1. AlCu4Sc5 (P4/mmm): r2SCAN+SOC formation energy -0.33 eV/atom
2. C8H8BrNO2 (P21), +6.75% shear strain between [100] and [010]: HSE06+D3(BJ) theoretical band-gap energy 3.34 eV
3. V5Se2 (I4/mmm): r2SCAN+D3(BJ) min. optical phonon freq. at Γ (imag. as negative) 24.61 cm⁻¹
4. CuIrW (I4mm): PET-OMat-S (machine-learned potential) formation energy 0.07 eV/atom